a single Cu adatom on Ru(0001) with Ta in a quarter of its top layer
functional: r2SCAN+rVV10
remark: the added element's arrangement is assumed
nearest-neighbour distance to Ru at the saddle point for the most facile hop: 2.38 Å
height h at the TS of the most favorable hop, above the top atom of the clean surface: 1.96 Å
Bader charge at the saddle point for the most favorable hop: -0.06 e
absolute Hirshfeld spin moment of the adatom at the saddle point of the easiest hop: 0.00 μB